Computed values

At the PBEsol+SOC level, Eu2O2Se in P-3m1 (ε = -3% along [11-20], all other strain components zero) shows a magnetic moment per atom of 2.39 μB per atom.
According to DFT-r2SCAN, B27 iron monoboride has a magnetic moment per atom of 1.02 μB per atom. Experimentally, FeB (Pnma) has a saturation moment per atom of 0.56 μB (extrapolated to 0 K).
At the WC level, Fe2Si in P-3m1 (-0.5% biaxial strain in the (0001) plane) shows a magnetic moment per atom of 0.67 μB per atom.
At the DFT-HSE06 level, ordered Ba0.5Sr0.5FeN3 in Fm-3m shows a magnetic moment per atom of 1.19 μB per atom.